formula, space group, method, mean Bader basin volume V_Bader of Ca [Å^3], mean Bader basin volume V_Bader of Cr [Å^3], mean Bader basin volume V_Bader of F [Å^3]
Cr2CaF12, P-1, r2SCAN+U+rVV10, 11.9, 5.8, 14.3